DFT results

Within r2SCAN molecular dynamics, the recoil ejection of SiF from the surface of H-terminated Si(110) (initially one H per surface Si) with 2.4 H atoms per nm² replaced by F (COM kick to SiF along the outward normal, E_recoil = 10.07 eV, 3 Si-Si bonds to slab, group's Si at depth 1.31 Å from topmost atom, A_cell = 1.25 nm², T = 0 K, one run) is found to have a perpendicular kinetic energy E⊥ of SiF at 8.34 fs of 9.10 eV, a perpendicular kinetic energy E⊥ of SiF at 17.09 fs of 7.20 eV, a perpendicular kinetic energy E⊥ of SiF at 27.59 fs of 5.03 eV, a perpendicular kinetic energy E⊥ of SiF at 39.59 fs of 3.43 eV, a perpendicular kinetic energy E⊥ of SiF at 53.09 fs of 2.40 eV and a perpendicular kinetic energy E⊥ of SiF at 71.09 fs of 1.60 eV.